First-principles data

| Compound | Functional | Remark | ΔE_rxn (species adsorbed separately) [eV] |
|---|---|---|---|
| CH3CH(CH2)N* → CH3CH(CH)N* + H* on Co/Si-terminated CoSi2(110) | RPBE//rev-vdW-DF2 | not checked against measurements | 0.14 |